Compound, Symmetry, Functional, Remark, Result
SmTaO4, P2/c, r2SCAN, 4f levels left out, first-order pressure coefficient of the electronic gap 6.4 meV/GPa; calculated volume deformation potential of the band gap aV -1.03 eV; calculated hydrostatic deformation potential of the lowest direct gap (dE/d ln V) -2.62 eV; bulk modulus B 159 GPa
Ca1 Ge4 O9, C2, r2SCAN, -, first-order pressure coefficient of the electronic gap 64.3 meV/GPa; calculated volume deformation potential of the band gap aV -7.94 eV; calculated hydrostatic deformation potential of the lowest direct gap (dE/d ln V) -7.83 eV; bulk modulus B 124 GPa
MgZrN2, R-3m, r2SCAN, -, first-order pressure coefficient of the electronic gap -7.8 meV/GPa; calculated volume deformation potential of the band gap aV 1.47 eV; calculated hydrostatic deformation potential of the lowest direct gap (dE/d ln V) 0.97 eV; bulk modulus B 188 GPa
copper fluoroborate (Cu(BF₄)₂), C2/m, r2SCAN+rVV10, -, "first-order pressure coefficient of the electronic gap 0.9 meV/GPa; calculated volume deformation potential of the band gap aV -0.01 eV; calculated hydrostatic deformation potential of the lowest direct gap (dE/d ln V) 0.04 eV; normalized volume derivative of the magnetic moment, (V/M)(dM/dV) 0.01; bulk modulus B 14.1 GPa"
Rb4PbO4, P-1, r2SCAN, -, first-order pressure coefficient of the electronic gap 44.9 meV/GPa; calculated volume deformation potential of the band gap aV -1.41 eV; calculated hydrostatic deformation potential of the lowest direct gap (dE/d ln V) -1.41 eV; bulk modulus B 31.5 GPa
CH₃EuO₇S, P4₁, r2SCAN+rVV10, -, "first-order pressure coefficient of the electronic gap 27.6 meV/GPa; calculated volume deformation potential of the band gap aV -1.69 eV; calculated hydrostatic deformation potential of the lowest direct gap (dE/d ln V) -1.73 eV; normalized volume derivative of the magnetic moment, (V/M)(dM/dV) 0.18; bulk modulus B 61.5 GPa"
Ba1 O12 Sn4 Zn3, Im3̄, r2SCAN, -, first-order pressure coefficient of the electronic gap 40.7 meV/GPa; calculated volume deformation potential of the band gap aV -7.68 eV; calculated hydrostatic deformation potential of the lowest direct gap (dE/d ln V) -7.61 eV; bulk modulus B 189 GPa
BaNb4O11, P6322, r2SCAN, -, first-order pressure coefficient of the electronic gap 21.0 meV/GPa; calculated volume deformation potential of the band gap aV -3.60 eV; calculated hydrostatic deformation potential of the lowest direct gap (dE/d ln V) -3.38 eV; bulk modulus B 171 GPa
RbKZn2Sb2, P-3m1, r2SCAN+rVV10, -, first-order pressure coefficient of the electronic gap 129 meV/GPa; calculated volume deformation potential of the band gap aV -3.37 eV; calculated hydrostatic deformation potential of the lowest direct gap (dE/d ln V) -3.37 eV; bulk modulus B 26.0 GPa
Al1 Ba3 F9, Pnma, r2SCAN, -, first-order pressure coefficient of the electronic gap 86.7 meV/GPa; calculated volume deformation potential of the band gap aV -4.75 eV; calculated hydrostatic deformation potential of the lowest direct gap (dE/d ln V) -4.75 eV; bulk modulus B 54.8 GPa
K2 O9 Si3 Ti1, P6₃/m, r2SCAN, -, first-order pressure coefficient of the electronic gap 48.5 meV/GPa; calculated volume deformation potential of the band gap aV -3.76 eV; calculated hydrostatic deformation potential of the lowest direct gap (dE/d ln V) -3.93 eV; bulk modulus B 77.6 GPa
strontium indium sulfide (SrIn₂S₄), Cccm, r2SCAN+rVV10, -, first-order pressure coefficient of the electronic gap 30.1 meV/GPa; calculated volume deformation potential of the band gap aV -1.13 eV; calculated hydrostatic deformation potential of the lowest direct gap (dE/d ln V) -1.30 eV; bulk modulus B 37.6 GPa
K4 S4 Si1, P4₂/nmc, r2SCAN+rVV10, -, first-order pressure coefficient of the electronic gap 149 meV/GPa; calculated volume deformation potential of the band gap aV -3.83 eV; calculated hydrostatic deformation potential of the lowest direct gap (dE/d ln V) -3.83 eV; bulk modulus B 25.6 GPa
Al1 Ga1 Se4 Zn1, I4̄, r2SCAN, -, first-order pressure coefficient of the electronic gap 77.9 meV/GPa; calculated volume deformation potential of the band gap aV -3.45 eV; calculated hydrostatic deformation potential of the lowest direct gap (dE/d ln V) -3.45 eV; bulk modulus B 44.3 GPa
B1 F6 In1 Sr1, P1, r2SCAN+rVV10, -, first-order pressure coefficient of the electronic gap 152 meV/GPa; calculated volume deformation potential of the band gap aV -2.35 eV; calculated hydrostatic deformation potential of the lowest direct gap (dE/d ln V) -2.66 eV; bulk modulus B 15.4 GPa
Sb2AsSe2, C2/m, r2SCAN+rVV10, -, first-order pressure coefficient of the electronic gap -93.6 meV/GPa; calculated volume deformation potential of the band gap aV 2.80 eV; calculated hydrostatic deformation potential of the lowest direct gap (dE/d ln V) 2.93 eV; bulk modulus B 29.9 GPa
ordered Hg₀.₅Zn₀.₅S, Pmc2₁, r2SCAN, -, first-order pressure coefficient of the electronic gap 33.4 meV/GPa; calculated volume deformation potential of the band gap aV -2.24 eV; calculated hydrostatic deformation potential of the lowest direct gap (dE/d ln V) -2.24 eV; bulk modulus B 66.9 GPa
Ca1 O6 V1 Y2, P1, r2SCAN+U, -, "first-order pressure coefficient of the electronic gap -10.1 meV/GPa; calculated volume deformation potential of the band gap aV 1.30 eV; calculated hydrostatic deformation potential of the lowest direct gap (dE/d ln V) 1.18 eV; normalized volume derivative of the magnetic moment, (V/M)(dM/dV) 0.34; bulk modulus B 129 GPa"
N1 O3 P1 Sr2, Pnma, r2SCAN, -, first-order pressure coefficient of the electronic gap 54.6 meV/GPa; calculated volume deformation potential of the band gap aV -4.82 eV; bulk modulus B 88.2 GPa
Ag1 Ga5 S4 Se4, P4̄2m, r2SCAN, -, first-order pressure coefficient of the electronic gap 37.0 meV/GPa; calculated volume deformation potential of the band gap aV -1.50 eV; calculated hydrostatic deformation potential of the lowest direct gap (dE/d ln V) -0.76 eV; bulk modulus B 40.6 GPa
tetragonal PbVO₃, -, r2SCAN+U, -, "first-order pressure coefficient of the electronic gap -39.5 meV/GPa; calculated volume deformation potential of the band gap aV 1.83 eV; calculated hydrostatic deformation potential of the lowest direct gap (dE/d ln V) 2.68 eV; normalized volume derivative of the magnetic moment, (V/M)(dM/dV) 0.33; bulk modulus B 46.4 GPa"
Al2 Ba2 P4 Sr1, C2/m, r2SCAN+rVV10, -, first-order pressure coefficient of the electronic gap -54.3 meV/GPa; calculated volume deformation potential of the band gap aV 2.49 eV; calculated hydrostatic deformation potential of the lowest direct gap (dE/d ln V) 2.34 eV; bulk modulus B 45.8 GPa
CaMgTaN3, P21/m, r2SCAN, -, first-order pressure coefficient of the electronic gap -23.9 meV/GPa; calculated volume deformation potential of the band gap aV 2.53 eV; calculated hydrostatic deformation potential of the lowest direct gap (dE/d ln V) 3.17 eV; bulk modulus B 106 GPa
C₁₄H₄S₁₂, P1̄, r2SCAN+rVV10, -, first-order pressure coefficient of the electronic gap -176 meV/GPa; calculated volume deformation potential of the band gap aV 2.41 eV; calculated hydrostatic deformation potential of the lowest direct gap (dE/d ln V) 2.12 eV; bulk modulus B 13.7 GPa
Na3Ca2BiO6, Fddd, r2SCAN, -, first-order pressure coefficient of the electronic gap 39.3 meV/GPa; calculated volume deformation potential of the band gap aV -3.23 eV; calculated hydrostatic deformation potential of the lowest direct gap (dE/d ln V) -3.41 eV; bulk modulus B 82.2 GPa
C₆H₄ClOTl, I4̄, r2SCAN+rVV10, -, first-order pressure coefficient of the electronic gap -50.2 meV/GPa; calculated volume deformation potential of the band gap aV 0.64 eV; calculated hydrostatic deformation potential of the lowest direct gap (dE/d ln V) -0.16 eV; bulk modulus B 12.7 GPa
SrIrTeO6, P-31c, r2SCAN, -, "first-order pressure coefficient of the electronic gap -2.9 meV/GPa; calculated volume deformation potential of the band gap aV 0.27 eV; calculated hydrostatic deformation potential of the lowest direct gap (dE/d ln V) 0.03 eV; normalized volume derivative of the magnetic moment, (V/M)(dM/dV) 0.10; bulk modulus B 93.9 GPa"
Cs₂Ca₂P₆O₁₈·2H₂O, P2₁/c, r2SCAN, -, first-order pressure coefficient of the electronic gap 101 meV/GPa; calculated volume deformation potential of the band gap aV -3.22 eV; calculated hydrostatic deformation potential of the lowest direct gap (dE/d ln V) -3.45 eV; bulk modulus B 31.7 GPa
ordered CdTe₀.₅Se₀.₅, P4̄m2, r2SCAN+rVV10, -, first-order pressure coefficient of the electronic gap 44.6 meV/GPa; calculated volume deformation potential of the band gap aV -2.14 eV; calculated hydrostatic deformation potential of the lowest direct gap (dE/d ln V) -2.14 eV; bulk modulus B 47.9 GPa
rhodium(III) iodide (RhI₃), C2/m, r2SCAN+rVV10, -, first-order pressure coefficient of the electronic gap -44.3 meV/GPa; calculated volume deformation potential of the band gap aV 0.88 eV; calculated hydrostatic deformation potential of the lowest direct gap (dE/d ln V) 2.55 eV; bulk modulus B 19.9 GPa
ordered Ba₀.₂₅Ca₀.₇₅CO₃, R32, r2SCAN, -, first-order pressure coefficient of the electronic gap 29.8 meV/GPa; calculated volume deformation potential of the band gap aV -2.15 eV; bulk modulus B 71.9 GPa
Ca2 In1 O6 Ru1, C2/m, r2SCAN, -, "first-order pressure coefficient of the electronic gap 4.0 meV/GPa; calculated volume deformation potential of the band gap aV -0.66 eV; calculated hydrostatic deformation potential of the lowest direct gap (dE/d ln V) -0.52 eV; normalized volume derivative of the magnetic moment, (V/M)(dM/dV) 0.10; bulk modulus B 164 GPa"